DFT results

Within optB88-vdW, YPt2NiB (P4/mmm) is found to have a volume of 15.3 Å³ per atom.
Pd3FeAg2 (#123) was studied in r2SCAN meta-GGA, where its volume equals 15.4 Å³ per atom.
YRuGa5 (P4/mmm) was studied in DFT-LDA, where its volume equals 17.2 Å³ per atom.
B2NP (R3m) (+0.75% biaxial strain in the (0001) plane) was studied in GFN1-xTB (tight binding), where its volume equals 9.0 Å³ per atom.